First-principles data

PBE0-D3(BJ) predicts that gaseous MnCp2 (remark: a ground state's spin is unsure) has a shortest Mn-C distance, centre to ligand of 2.363 Å, a longest Mn–C coordination distance at the Mn center of 2.416 Å, an IAO charge on the central Mn of 1.45 e and a QTAIM charge on the central Mn of 1.27 e. ωB97X-D3(BJ) predicts that gaseous MnMe(CO)2⁺ (sextet, cation of: dicarbonyl(methyl)manganese) has a length of the shortest bond between central Mn and ligand C of 2.004 Å, a largest Mn–C separation between centre and ligand of 2.345 Å, a minimum C-Mn-C angle of 101 ° and a θ_max(C–Mn–C) of 129 °. ωB97X-D3(BJ) predicts that gaseous Mn(MeCp)(CO)3⁺ (doublet, cation of: tricarbonyl(methylcyclopentadienyl)manganese) has a length of the shortest bond between central Mn and ligand C of 1.889 Å, a largest Mn–C separation between centre and ligand of 2.202 Å, a minimum C-Mn-C angle of 89 °, a θ_max(C–Mn–C) of 102 °, a smallest C-Mn-MeCp angle of 120 degrees and a largest C-Mn-MeCp angle of 124 degrees.